First-principles data

1. GeI<sub>2</sub>, 2D sheet, cell parameters taken from SnI<sub>2</sub>: HSE06 electron affinity (EA) 4.4 eV
2. cubic MgAgHgSn intermetallic in F-43m: revPBE+D3(BJ) enthalpy of formation 0.0 eV per atom